Computed values

Compound & Symmetry & Case & Functional & Remark & Result \\
\hline
SeSnSrTe & Pmm2, #25 & - & r2SCAN+rVV10 shifted to the HSE06 gap & - & index of refraction n for 589 nm light 3.05 \\
monolayer PbI$_{2}$ stacked on monolayer PtTeS & - & - & r2SCAN+rVV10 with HSE06 band edges & - & conduction band offset E$_{c}$(PbI$_{2}$) − E$_{c}$(PtTeS) 0.848 eV \\
InVO4 & Cmcm & on the r2SCAN structure & G0W0@r2SCAN, plus r2SCAN's shift by spin-orbit coupling & - & theoretical E$_{g}$ (direct) 5.18 eV \\
Sc3AuGe3 & C2/m & 197Au Mössbauer spectrum & r²SCAN & - & Au quadrupole splitting 1.34 mm/s; electric field gradient V$_{zz}$ at Au 12.5 ×10²¹ V/m²; EFG asymmetry parameter η at the Au site 0.25 \\
GeHfTe & P4/nmm, #129 & positive charge carriers (holes) & HSE06 with spin–orbit coupling & - & Seebeck coefficient S at T = 900 K and doping concentration 1e+18 cm⁻³ 4 μV K⁻¹; Seebeck coefficient S at T = 900 K and doping concentration 1e+19 cm⁻³ 4 μV K⁻¹; Seebeck coefficient S at T = 900 K and doping concentration 1e+20 cm⁻³ 4 μV K⁻¹; Seebeck coefficient S at T = 900 K and doping concentration 1e+21 cm⁻³ 7 μV K⁻¹ \\
In$_{x}$Al$_{1-x}$N (x = 0.375)/GaN interface, (10−10) orientation, at the in-plane lattice constant of GaN & - & - & HSE06 with spin–orbit coupling & the electron barrier from the first layer into the second missed its lab check & conduction band offset E$_{c}$(GaN) − E$_{c}$(In$_{0.375}$Al$_{0.625}$N) 0.400 eV \\
O$_{3}$VY & P2$_{1}$/c, #14 & - & r2SCAN+U & - & energy above hull (E$_{hull}$) 0.0 meV/atom; mass per unit volume 5.55 g/cm^3 \\
AuLaSb$_{2}$ & P4/nmm, #129 & - & RPBE & - & second-order elastic constant C$_{33}$ 73.5 GPa; second-order elastic constant C$_{44}$ 26.1 GPa; second-order elastic constant C$_{66}$ 38.5 GPa \\
Bi$_{3}$Sr$_{2}$ & Pnna, #52 & - & r2SCAN with spin–orbit coupling & The undoped crystal's own electrons and holes change the coefficient by 10 μV/K or more up to 10²¹ per cm³ at 300 K, up to 10²¹ at 600 K and up to 10²¹ at 900 K, and the second set's often at heavier doping and lower temperature too. Those values, of which some even have their sign reversed, hang on the overlap, and on giving electrons and holes the same relaxation time. r2SCAN can close a real gap. HSE06 gives these bands no gap & intrinsic thermopower at 300 K -9 μV K⁻¹ \\
Ca$_{2}$FePt$_{2}$ & Immm, #71 & - & r2SCAN with spin–orbit coupling & - & orbital magnetic moment of iron with spins along c 0.017 Bohr magnetons; m$_{L}$(Fe) with spins along the a direction 0.047 Bohr magnetons \\
C$_{2}$Cr$_{3}$Mo$_{2}$ & C2/m, #12 & - & r2SCAN with spin–orbit coupling & - & anisotropy constant K 0.12 MJ/m³; magneto-crystalline anisotropy energy E$_{MCA}$ 0.056 meV per magnetic atom \\
haydeeite (Cl$_{2}$Cu$_{3}$H$_{6}$MgO$_{6}$) & - & at a temperature of 300 K & r2SCAN+rVV10 & - & percentage share of four-phonon interactions in the scattering of heat-conducting phonons 11; Wigner coherence term as a percentage of total κ$_{L}$ 5 \\